NaSe3 [Imm2]
functional: SevenNet-0 (machine-learned potential)
remark: without LO-TO splitting
top optical phonon: 252 cm-1

AlCuIrTi [F-43m]
functional: PBEsol
calculated band gap: 0.0 eV